First-principles data

According to r²SCAN, an O atom (bonded to 2 In and 2 Zn; 3.95 Å from the defect) at an O vacancy holding one H (charge -1; as H on metal; the missing O was bonded to 3 In and 1 Zn; nearest metals In at 1.8 Å, In at 2.3 Å, Zn at 2.7 Å, In at 3.7 Å and In at 3.8 Å) in amorphous In-Zn oxide (In:Zn = 2:1) (remark: such values missed their lab check; a learned potential made the glass; it may ionize in a larger cell; metals trap two of the electrons, and in HSE06 such forms are almost never as stable as charge +1; the sign means little, as η is near 1) has a ¹⁷O quadrupolar coupling constant C_Q of -0.83 MHz and a η (EFG) of 1.

At the harmonic transition-state theory on optB88-vdW//rev-vdW-DF2 level, the reaction SiH2I2* → SiH2I* + I* on Si-terminated NiSi2(111) precovered with 15.6 Ni per nm² (1.15 nm² cell) (remark: the same calculation in rev-vdW-DF2 missed its lab check on clean surfaces' barriers; an adsorbed state may be short-lived; it may split as it lands) shows a decadic logarithm of the forward rate coefficient in s⁻¹ at 200 °C of 11.8, a decadic logarithm of the forward rate coefficient in s⁻¹ at 300 °C of 11.9 and a decadic logarithm of the forward rate coefficient in s⁻¹ at 400 °C of 12.0.

At the PBEsol + dilute-defect thermodynamics level, Al6 Re1 (Cmcm) (Al-rich by 0.2 at.%) (remark: the same calculation in r2SCAN missed its lab check on diffusion in compounds; a lower path may exist) shows an Ea^eff (Re_i, b axis, 300 °C), formation + migration of 5.12 eV.

At the GGA-PBEsol level, CuZn (Pm-3m) (in tension along [111], other stresses relaxed) shows a tensile stress (true) at 1% extension of 2.47 GPa and a tensile stress (true) at 2.5% extension of 5.49 GPa.

According to r²SCAN, an O atom (bonded to 1 In, 1 Ga and 1 Zn; to 1 In, 1 Ga and 2 Zn without the defect; 3.57 Å from the defect) at an O vacancy holding two H (charge 0; as one H on metal and a hydroxyl; the missing O was bonded to 3 In; nearest metals In at 2.0 Å, In at 2.2 Å, In at 2.3 Å, Zn at 3.0 Å and In at 3.2 Å) in amorphous InGaZnO₄ (remark: not checked against measurements; a learned potential made the glass; includes a lasting rearrangement of the glass; with the core hole its sign may differ) has an initial-state oxygen 1s core-electron binding energy minus its mean value in the film without defects of 0.10 eV and an initial-state oxygen 1s core-electron binding energy minus that of the same atom without the defect of -0.80 eV.

At the HSE06-D3(BJ)//r2SCAN+rVV10 level, the etch step (*Ge)2(*GeH)Si(OH) + H2O(g) + H2O(g) → (*Ge)(*GeH)Si(OH)2 + *GeH + H2O(g) (H2O breaking the Si-Ge back bond, with a second H2O as the proton's relay) on (OH + H)/Si₀.₅Ge₀.₅(100) (one Si–OH and one Ge–H per dimer, alternate sides of the row) (Si site, starting coordination 1 O (1.66 Å) + 3 Ge (2.39, 2.39, 2.46 Å), rupture of the 2.39 Å bond, lateral cell area 1.22 nm²) (remark: its k-points omit Γ, so the gap may be too wide; one random arrangement of the alloy) shows a computed Eg of the thin slab before reaction, surface states included of 1.89 eV, a slab HOMO energy vs. vacuum before the reaction step of -4.99 eV, a lowest unoccupied orbital energy of the initial slab on the absolute vacuum scale of -3.10 eV, a computed band gap of the thin slab at the transition state, including surface states of 1.72 eV, a computed Eg (thin slab with surface states, after the step, any gaseous product desorbed) of 2.03 eV and an E_HOMO − E_vac of the slab (after the step, any gaseous product desorbed) of -4.91 eV.

At the r2SCAN+rVV10 level, I on S's site in Ge4SeS3 (P-1) (an ordered alloy, on the 2i site with 3 Ge neighbours at a mean 2.43 Å) shows a nearest-neighbour distance dNN of I (neighbour: Ge), charge +1 of 2.79 Å and an I displacement from the ideal lattice site, charge state +1 of 0.10 Å.

At the finite-field PBEsol level, those unreacted C-H bonds that were held in place (11 per cell) around the step C-H* + Hf(NMe2)4 → C-Hf(NMe2)3* + HNMe2 on diamond (111) face with all top-layer carbon atoms singly terminated by hydrogen (computational cell 0.9 nm² in area) (remark: not checked against measurements; each bond is taken as a local mode) shows an integrated molar absorption coefficient summed over their IR stretching bands (before the step, field normal to the surface) of 140 km/mol.